First-principles data

1. ZnSe (F-43m) at a substitutional Al doping level of 3.4×10²⁰ cm⁻³ (Zn-site dopant fraction x = 1.56%), periodically repeated neutral dopants, lattice constants fixed at the undoped r2SCAN values, no SOC: LAK on r²SCAN geometries (remark: the same calculation in HSE06 missed its lab check) computed Δ(E_C − E_V) on doping for the host-like band edges -0.011 eV